DFT results

Crystal, Case, Functional, Remark, Result
isolated neutral B–Ba atom pair, "lowest electronic state found, head-on collision, vs. center-of-mass energy", scalar-relativistic PBE0, not checked against measurements, distance of closest approach r_0 at E = 1000 eV 0.4156 Å; distance of closest approach r_0 at E = 3000 eV 0.2606 Å
an isolated pair of neutral Mn and Ag atoms, "lowest electronic state found, head-on collision, by centre-of-mass energy", scalar-relativistic MP2, not checked against measurements, distance of closest approach r_0 at E = 1 eV 1.962 Å; distance of closest approach r_0 at E = 3 eV 1.826 Å; distance of closest approach r_0 at E = 10 eV 1.599 Å; distance of closest approach r_0 at E = 30 eV 1.345 Å; distance of closest approach r_0 at E = 100 eV 1.053 Å; distance of closest approach r_0 at E = 300 eV 0.819 Å